r2SCAN on HSE06 geometries predicts that a complex of Ga replacing In and N replacing O in bixbyite indium oxide (charge +2, spin 1/2, on the In site with 6 O at a mean 2.19 Å, about C1 symmetry, nucleus: In with 6 O at 2.10 to 2.26 Å, 3.15 Å from the atom with the most spin) has an indium-115 quadrupole coupling constant eQV_zz/h of 184 MHz and a net unpaired spin inside the atomic Voronoi polyhedron of 0.006 electrons.